Compound, Case, Theory, Remark, Result
"methylated amorphous SiO2 (a model of SiOCH), with 2.8 Si-CH3 and 1.4 OH per nm²", "reaction O-H* + Ru(acac)2(CO)2 → O-Ru(acac)(CO)2* + Hacac (Ru(acac)2(CO)2 = bis(acetylacetonato)dicarbonylruthenium) at a full inhibitor layer of (dimethylamino)trimethylsilane (bound by SiMe3(NMe2) + H* → SiC3H9* + C2H7N; 0.7 per nm²), 1.45 nm² cell, gas at 10 Pa", transition-state theory on HSE06-D3(BJ)//r²SCAN+rVV10, not checked against measurements; one patch of a glass that a learned potential made; the slab may have a lower form; with estimated vibrations, "k_B T² d ln k_des/dT for the gaseous product at 250 °C 1.07 eV; 250 °C desorption rate constant of the gaseous product, as log10(k/s⁻¹) 8.6"
amorphous HfO2 with 6.7 OH per nm², "reaction OH* + MeSH → SMe* + H2O (MeSH = methanethiol), 1.19 nm² cell, gas at 10 Pa", transition-state theory on rev-vdW-DF2//r²SCAN+rVV10, not checked against measurements; one patch of a glass that a learned potential made; the product isn't quite the equation's; with estimated vibrations, "k_B T² d ln k_des/dT for the gaseous product at 250 °C 0.42 eV; 250 °C desorption rate constant of the gaseous product, as log10(k/s⁻¹) 12.9"
clean Cu(111), "reaction C2H5S* + H2 → EtSH + H* at a full inhibitor layer of ethanethiol (bound by EtSH → C2H5S* + ½ H2; 6.1 per nm²), 1.48 nm² surface unit cell, gas-phase pressure of 10 Pa", transition-state theory on optB88-vdW//r²SCAN+rVV10, r2SCAN+rVV10 missed its lab check on layers' densities and losses, "k_B T² d ln k_des/dT for the gaseous product at 250 °C 0.56 eV; 250 °C desorption rate constant of the gaseous product, as log10(k/s⁻¹) 11.3"
OH-terminated amorphous Al₂O₃ (7.2 OH nm⁻²), "reaction [C5H7O2]* + Mo(PhEt)2 → [C5H7O2]Mo(PhEt)* + PhEt (Mo(PhEt)2 = bis(ethylbenzene)molybdenum) at a full inhibitor layer of acetylacetone (enol) (bound by Hacac + OH* → C5H7O2* + H2O; 3.6 per nm²), less one molecule per cell,, 1.11 nm² surface unit cell, gas-phase pressure of 10 Pa", transition-state theory on r²SCAN+rVV10, not checked against measurements; one patch of a glass that a learned potential made; the slab has a lower form; with estimated vibrations, "k_B T² d ln k_des/dT for the gaseous product at 250 °C 0.57 eV; log10 of the pre-exponential factor for product desorption in s⁻¹ at 250 °C 16.7; 250 °C desorption rate constant of the gaseous product, as log10(k/s⁻¹) 11.2"
"Si0.5Ge0.5(100), with OH on each dimer's Si and H on its Ge, on alternate sides of the row", "reaction OH* + aniline → NHPh* + H2O, 1.22 nm² surface unit cell, gas-phase pressure of 10 Pa", transition-state theory on optB88-vdW//r²SCAN+rVV10, not checked against measurements; one random arrangement of the alloy; with estimated vibrations, "k_B T² d ln k_des/dT for the gaseous product at 250 °C 0.58 eV; 250 °C desorption rate constant of the gaseous product, as log10(k/s⁻¹) 10.8"
OH-terminated a-WO₃ (4.1 OH/nm²) as a model for tungsten native oxide, "reaction O-H* + RuCpEt(CO)2 → O-Ru(C5H5)(CO)2* + C2H6 (RuCpEt(CO)2 = dicarbonyl(cyclopentadienyl)(ethyl)ruthenium), 1.46 nm² surface unit cell, gas-phase pressure of 10 Pa", transition-state theory on HSE06-D3(BJ)//r²SCAN+rVV10, not checked against measurements; one patch of a glass that a learned potential made, "k_B T² d ln k_des/dT for the gaseous product at 250 °C 0.24 eV; 250 °C desorption rate constant of the gaseous product, as log10(k/s⁻¹) 11.5"
amorphous Si3N4 with 4.3 NH2 and 4.3 NH per nm², "reaction N-H* + HfI4 → N-HfI3* + HI, 1.16 nm² cell, gas at 10 Pa", transition-state theory on ωB97M-V//r²SCAN+rVV10, not checked against measurements; its edge-sharing tetrahedra may be unusually reactive; one patch of a glass that a learned potential made; other bonds change too; the adsorbed by-product has given its proton to another atom; the slab has a lower form, "k_B T² d ln k_des/dT for the gaseous product at 250 °C 0.80 eV; 250 °C desorption rate constant of the gaseous product, as log10(k/s⁻¹) 8.1"
"TiN(111), with a full layer of NH in the places of the next N", "reaction N-H* + HfCl4 → N-HfCl3* + HCl, 0.93 nm² cell, gas at 10 Pa", transition-state theory on rev-vdW-DF2//r²SCAN+rVV10, not checked against measurements, "k_B T² d ln k_des/dT for the gaseous product at 250 °C 0.32 eV; 250 °C desorption rate constant of the gaseous product, as log10(k/s⁻¹) 11.2"
"model of the native oxide film on cobalt, wurtzite CoO(0001) with bridging OH at a surface density of 5.7 nm⁻²", "reaction Ru(tmm)(CO)3 → C7H5O3Ru* + H* (by C-H scission, and then H2O leaves to the gas, taking the surface's OH with it; Ru(tmm)(CO)3 = tricarbonyl(trimethylenemethane)ruthenium), 1.40 nm² surface unit cell, gas-phase pressure of 10 Pa", transition-state theory on r²SCAN+rVV10, not checked against measurements; with estimated vibrations, "k_B T² d ln k_des/dT for the gaseous product at 250 °C 1.30 eV; log10 of the pre-exponential factor for product desorption in s⁻¹ at 250 °C 16.8; 250 °C desorption rate constant of the gaseous product, as log10(k/s⁻¹) 4.3"
"hydroxylated rutile SnO2(110), with 4.7 terminal OH and 4.7 bridging OH per nm²", "reaction OH* + BuSH → SBu* + H2O (BuSH = butanethiol), 1.29 nm² cell, gas at 10 Pa", transition-state theory on optB88-vdW//r²SCAN+rVV10, not checked against measurements; sensitive to the slab's thickness, "k_B T² d ln k_des/dT for the gaseous product at 250 °C 0.46 eV; 250 °C desorption rate constant of the gaseous product, as log10(k/s⁻¹) 11.1"
OH-terminated amorphous TiO₂ (4.1 OH nm⁻²), "reaction O-H* + Hf(MeCp)2Me2 → O-Hf(MeCp)2Me* + CH4 (Hf(MeCp)2Me2 = dimethylbis(methylcyclopentadienyl)hafnium), 1.46 nm² surface unit cell, gas-phase pressure of 10 Pa", transition-state theory on rev-vdW-DF2//r²SCAN+rVV10, not checked against measurements; one patch of a glass that a learned potential made, "k_B T² d ln k_des/dT for the gaseous product at 250 °C 0.14 eV; 250 °C desorption rate constant of the gaseous product, as log10(k/s⁻¹) 11.6"
"hydroxylated monoclinic ZrO2(-111), with 4.5 bridging OH per nm², carrying the product of O-H* + Ru(tmm)(CO)3 → O-Ru(CO)3(tmm·H)*", "reaction Ru(CO)3(tmm·H)* + H2 → Ru(CO)2(tmm·H)(H2)* + CO, 1.33 nm² cell, gas at 10 Pa", transition-state theory on r²SCAN+rVV10, not checked against measurements, "k_B T² d ln k_des/dT for the gaseous product at 250 °C 0.38 eV; log10 of the pre-exponential factor for product desorption in s⁻¹ at 250 °C 15.3; 250 °C desorption rate constant of the gaseous product, as log10(k/s⁻¹) 11.6"
clean Ru(0001), "reaction [C2H5O]* + Ru(dmbd)(CO)3 → [C2H5O]Ru(dmbd)(CO)2* + CO (Ru(dmbd)(CO)3 = tricarbonyl(2,3-dimethylbutadiene)ruthenium) at a full inhibitor layer of ethanol (bound by EtOH → C2H5O* + ½ H2; 5.7 per nm²), less one molecule per cell,, 1.57 nm² surface unit cell, gas-phase pressure of 10 Pa", transition-state theory on optB88-vdW//r²SCAN+rVV10, not checked against measurements; with estimated vibrations, "k_B T² d ln k_des/dT for the gaseous product at 250 °C 1.07 eV; 250 °C desorption rate constant of the gaseous product, as log10(k/s⁻¹) 4.8"
OH-terminated amorphous Ta₂O₅ (4.7 OH nm⁻²), "reaction [C2H3O2]H* + HfCl4 → [C2H3O2]HfCl3* + HCl at a full inhibitor layer of acetic acid (bound by AcOH + OH* → C2H3O2* + H2O; 3.9 per nm²), 1.27 nm² surface unit cell, gas-phase pressure of 10 Pa", transition-state theory on r²SCAN+rVV10, not checked against measurements; one patch of a glass that a learned potential made; the slab has a lower form; with estimated vibrations, "k_B T² d ln k_des/dT for the gaseous product at 250 °C 0.32 eV; log10 of the pre-exponential factor for product desorption in s⁻¹ at 250 °C 15.0; 250 °C desorption rate constant of the gaseous product, as log10(k/s⁻¹) 12.0"